Calculated properties

compound & system & method & remark & result \\
\hline
amorphous In-Ga oxide (In:Ga = 1:5) & O atom (bonded to 3 Ga; 3.28 Å from the defect) at interstitial H (charge -1; as H on metal; nearest metals Ga at 1.6 Å, In at 2.5 Å, Ga at 3.0 Å, Ga at 3.2 Å and Ga at 3.5 Å) & HSE06 on r2SCAN geometries & such values missed their lab check; a learned potential made the glass; usually not the lowest form at this charge & ¹⁷O quadrupole coupling constant (C_Q) 4.98 MHz \\
gaseous CoH & name: cobalt monohydride & ωB97M-V//ωB97X-D3(BJ) & not checked against measurements; a ground state's spin is unsure & EA_adiab 0.50 eV; VDE (anion) 0.58 eV \\
amorphous In-Ga-Zn-O (In:Ga:Zn = 2:1:1) & Zn atom (bonded to 4 O; 3.56 Å from the defect) at an O vacancy (charge +2; the missing O was bonded to 2 In and 2 Ga; nearest metals In at 2.2 Å, In at 2.5 Å, Ga at 2.5 Å, Ga at 2.6 Å and In at 3.0 Å) & DFT-r2SCAN & not checked against measurements; a learned potential made the glass; includes a lasting rearrangement of the glass; without the cell's charged background, about 0.2 eV higher per unit of positive charge; with the core hole its sign may differ & initial-state Zn 1s core-level shift (CLS) from the mean Zn binding energy in the defect-free film -0.18 eV; initial-state chemical shift of the Zn 1s XPS binding energy from the same atom's defect-free value 0.06 eV \\
HfF$_4$(100) & reaction Hf* + 4 F* + 2 CF3COOH(g) → Hf vacancy + HfF2(CF3COO)2(g) + 2 HF(g) at a top Hf atom (originally bonded to 6 F), in-plane supercell area: 1.52 nm2 & HSE06-D3(BJ)//r2SCAN+rVV10 & r2SCAN+rVV10 missed its lab check on which materials etch & overall reaction energy per atom removed 3.64 eV \\
bare W(100) surface & one impact of a neutral 15 eV He atom, incident at 90° to the surface plane, undeflected path 0.81 and 1.67 Å from W atoms at the top and 1.5 Å below it, respectively, target temperature 0 K, depth increasing inward from the highest host atom & r2SCAN molecular dynamics & one trajectory, not a mean & distance between the projectile and the closest atom at time 0.5 fs 3.52 Å; distance between the projectile and the closest atom at time 2.9 fs 2.89 Å; distance between the projectile and the closest atom at time 5.3 fs 2.27 Å; distance between the projectile and the closest atom at time 7.8 fs 1.68 Å; distance between the projectile and the closest atom at time 10.6 fs 1.23 Å; distance between the projectile and the closest atom at time 11.1 fs 1.21 Å \\
NH$_2$/NH-terminated amorphous Si$_3$N$_4$ (4.3 NH$_2$/nm², 4.3 NH/nm²) & reaction N-H* + Ru(PhEt)(Et-chd) → N-Ru(Et-chd)(PhEt·H)* (Ru(PhEt)(Et-chd) = (1-ethyl-1,4-cyclohexadiene)(ethylbenzene)ruthenium) at a full inhibitor layer of acetic acid (bound by AcOH + NH2* → C2H3O2* + NH3; 4.3 per nm²), less one molecule per cell,, 1.16 nm² periodic slab model & optB88-vdW//r2SCAN+rVV10 & not checked against measurements; a spectator ligand has slipped on or left its metal; an unconfirmed saddle; its edge-sharing tetrahedra may be unusually reactive; one patch of a glass that a learned potential made; the slab has a lower form & transition-state energy relative to the separated reactants 1.33 eV; ΔE$_{TS}$ = E$_{TS}$(with inhibitor) − E$_{TS}$(without inhibitor), best site on each surface 0.61 eV \\
Al-N cleavage by HF(aq) in a model of AlN in alkali (cluster: [Al(OH)$_3$-NH$_2$]⁻) & with 3 extra explicit water molecules and 1 M etchant, route where the new group first attaches to the metal & DLPNO-CCSD(T)/CBS//B3LYP-D4 plus ωB97M-V/SMD solvation & this method missed its lab check; the metal has fewer neighbors than in many solids, so may react far more easily than its film; the metal may hold too few waters; ωB97M-V's barriers on metals are below measured ones & overall free-energy barrier ΔG‡ (25 °C, largest climb from the reactants or any earlier minimum) 8.4 kJ mol⁻¹; log10(k$_{Eyring}$/s⁻¹) per bond at 25 °C with 1 mol/L etchant 11.3 \\
reaction Rh(acac)* → Rh* + acac* on Rh(111) & acac: acetylacetonate & harmonic transition-state theory on optB88-vdW//rev-vdW-DF2 & the same calculation in rev-vdW-DF2 missed its lab check on barriers; the saddle has no imaginary mode on a rigid slab & log10 of the forward rate constant in s⁻¹ at 200 °C 6.0; log10 of the forward rate constant in s⁻¹ at 300 °C 7.1; log10 of the forward rate constant in s⁻¹ at 400 °C 7.8; base-10 logarithm of the per-site reverse rate constant in s⁻¹ at 300 °C and unit coverages 10.1 \\